First-principles data

| Formula | Space group | System | Functional | Remark | Result |
|---|---|---|---|---|---|
| Ga8Te3Se4S | Pm | neutral V_{Te} (site 3 of 3), 32-atom supercell | HSE06+D3(BJ) | - | computed widest DOS gap near the Fermi level E_F 0.812 eV; computed HOMO-LUMO gap 0.812 eV |
| calcium titanate-type MgAl2O4 | - | P_{Mg}, P doping level: 16.7% | HSE06 | - | computed widest DOS gap near the Fermi level E_F 2.448 eV; computed HOMO-LUMO gap 2.448 eV; total magnetic moment per cell 1 μ_B; maximum local spin moment 0.263 μ_B |
| WMoSSe3 | R3m | neutral S_{i}, 24-atom supercell | HISS | doubtful: the cell, or its vacuum, may be too small for this result | computed widest DOS gap near the Fermi level E_F 0.364 eV; computed HOMO-LUMO gap 0.364 eV |
| Ga6AlP7 | Imm2 | - | mTASK | - | computed widest DOS gap near the Fermi level E_F 2.522 eV; computed HOMO-LUMO gap 2.522 eV |
| BaGeAs2O8 | C2/m | neutral O vacancy (site 3 of 3), 36-atom cell | r²SCAN | - | computed widest DOS gap near the Fermi level E_F 3.026 eV; computed HOMO-LUMO gap 3.026 eV |
| BeHg3Zn2Te6 | Cm | - | HSE06 | - | computed widest DOS gap near the Fermi level E_F 1.026 eV; computed HOMO-LUMO gap 1.026 eV |
| CaGeO3 | R-3 | neutral V_{Ca}, 40-atom supercell | HSE06 | - | computed widest DOS gap near the Fermi level E_F 4.398 eV; computed HOMO-LUMO gap 0.221 eV; total magnetic moment per cell 2 μ_B; maximum local spin moment 0.437 μ_B |
| Cs2TlRhCl6 | Fm-3m | Br_{Cl}, 1 in every 24 substituted | r2SCAN+D3(BJ) | - | computed widest DOS gap near the Fermi level E_F 1.800 eV; computed HOMO-LUMO gap 1.800 eV |